tetragonal LiSr$_{2}$AgO$_{4}$ [P4/mmm, no. 123] / AM05 / atomic volume: 14 Å³ per atom
trigonal Mg$_{2}$Pb$_{4}$Se$_{5}$Te [P3m1, no. 156] / HISS / atomic volume: 35 Å³ per atom
trigonal GaAl$_{3}$AsSb$_{3}$ [P3m1, no. 156], ε_[0001] = +2.4%, uniaxial / GGA-PBEsol / E$_{strained}$ − E$_{unstrained}$: 5.112 meV per atom / longitudinal stress in uniaxial tension (+) or compression (−): 2.481 GPa
orthorhombic TiMo [Cmmm, no. 65] / LAK / density of states within about 0.2 eV of the Fermi energy: 1.185 states/eV per atom / ⟨v$_{F}$⟩: 4.209 10⁵ m/s
cubic HfZrMo$_{4}$ [F$\bar{4}$3m, no. 216] / r2SCAN meta-GGA / room-temperature resistivity: 13 micro-ohm cm
tetragonal Cs$_{2}$TeCl$_{4}$IBr [I4mm, no. 107] / GGA-PBEsol / atomic volume: 35 Å³ per atom
hexagonal ScPtGa [P$\bar{6}$2m, no. 189] / BEEF-vdW / ΔH$_{f}$: -1.0 eV/atom
rhombohedral CsAg$_{2}$RhF$_{6}$ [R$\bar{3}$, no. 148], ε_[11$\bar{2}$0] = -0.8%, uniaxial / r2SCAN meta-GGA / E$_{strained}$ − E$_{unstrained}$: 0.100 meV per atom / longitudinal stress in uniaxial tension (+) or compression (−): -0.221 GPa
trigonal MgScTa [P3m1, no. 156] / GGA-PBEsol (remark: without LO-TO splitting) / ω$_{max}$(Γ): 258 cm-1
trigonal IrCu$_{2}$Al$_{3}$ [P$\bar{3}$m1, no. 164] / GGA-PBEsol / stiffness matrix element C33: 322.4 GPa / stiffness matrix element C44: 53.81 GPa / direction-averaged Drude plasma frequency: 5.888 eV / bare in-plane plasma frequency ω$_{p}$,ab: 6.178 eV / Drude plasma frequency for light polarized along c: 5.261 eV / directionally averaged resistivity–mean free path product: 11.73 10⁻¹⁶ Ω m²
orthorhombic CrRh$_{2}$ [Immm, no. 71] / HSE06 hybrid DFT (remark: not the ground state; doubtful) / shear sound speed (polycrystalline): 3.395 km s⁻¹ / Debye temperature from elastic wave velocities: 482.9 K
orthorhombic Sr$_{2}$IrO$_{3}$ [Immm, no. 71] / SevenNet-0 (machine-learned potential) / atomic volume: 16 Å³ per atom
monoclinic Cs$_{2}$BaCa$_{2}$Se$_{4}$ [C2/m, no. 12] / r2SCAN meta-GGA / electron effective mass: 0.32 m₀
Ag4Zn2Si2Se3S5 [P1], +4.5% uniaxial strain along [100] / evGW@r2SCAN / theoretical E$_{g}$: 2.6 eV
monoclinic ordered HgS0.2Se0.2Te0.6 [Cm, #8] / GGA-PBEsol / Debye temperature from elastic wave velocities: 142.3 K
CdZn5S5Se [P3m1] / r2SCAN meta-GGA / atomic volume: 21 Å³ per atom
Mo4CuGa [I422] / DFT-LDA / density of states within about 0.2 eV of the Fermi energy: 0.690 states/eV per atom
rhombohedral RhPt [R$\bar{3}$m, no. 166] / vdW-DF3-opt2 / atomic volume: 15 Å³ per atom
tetragonal LaAuZnGa$_{2}$ [I$\bar{4}$m2, no. 119] / HSE06 hybrid DFT / theoretical E$_{g}$: 0.0 eV
hexagonal ZnNi$_{2}$In [P6$_{3}$/mmc, no. 194] / GGA-PBEsol / room-temperature resistivity: 8 micro-ohm cm
cubic RhNiCu$_{2}$ [Fm$\bar{3}$m, no. 225] / GGA-PBEsol / ΔH$_{f}$: 0.2 eV/atom
orthorhombic PbGeS$_{2}$ [Amm2, no. 38] / r2SCAN+rVV10+SOC / atomic volume: 23 Å³ per atom
NiAuAl2 [R3m] / r2SCAN meta-GGA / density: 8.711 g cm⁻³ / average nearest-neighbor distance ⟨d$_{NN}$⟩: 2.551 Å / length of lattice vector a: 2.865 Å / c-axis lattice parameter: 24.90 Å / average distance from the Au site to its 12 nearest neighbors: 2.785 Å
Ba10LaMg [I4/mmm] / MACE-MPA-0 (machine-learned potential) (remark: doubtful: it relaxed to a cell whose proportions differ from the given one's by over 8%) / ΔH$_{f}$: 0.1 eV/atom